{"formula": "H interstitial in amorphous InGaZnO₄ (cooling rate 270 K/ps)", "case": "-1 charge state, H–In bond lengths 1.90 Å and 1.93 Å, shortest H···O distance 2.42 Å", "xc": "r2SCAN", "remark": "a learned potential made the glass; this method's wavenumbers just missed their lab check", "highest harmonic wavenumber of H [cm-1]": 1384, "Bader charge of H [e]": -0.42}